DFT results

F on the O site (4-fold site) in CuPr₂BaO₅ (P4/mbm) (1 in 20) was studied in r2SCAN, where its electronic DOS in a window of about ±0.4 eV centered on the Fermi energy equals 0.340 states/eV per atom, its spin polarisation in the vicinity of the Fermi level equals 99.63 %, its net spin magnetisation per cell equals 13 Bohr magnetons and its maximum local spin moment equals 1.753 Bohr magnetons.
Within TPSS, VNb₂ZrN₄ (Pmm2) is found to have an electronic DOS in a window of about ±0.4 eV centered on the Fermi energy of 0.404 states/eV per atom.